First-principles data

compound	symmetry	case	theory	result
C4H10Cl2N10Zn	C2/c, no. 15	at 16 gigapascals	r²SCAN+rVV10	calculated energy band gap 4.46 eV
Cd2Hg2STe3	P3m1, no. 156	biaxial ε_∥ = -0.5%, (0001) plane	rev-vdW-DF2	mean atomic volume 33.7 Å3/atom